{"compound": "zincite (OZn)", "system": "F dopant on an O site adjacent to an Ag dopant on a Zn site (FO–AgZn), charge +1, spin 1/2, about Cs symmetry, nucleus: F with 3 Zn at 2.08 to 2.11 Å, part of the defect, 2.58 Å from the atom with the most spin", "method": "DFT-HSE06", "Voronoi spin population of the atom [electrons]": -0.002}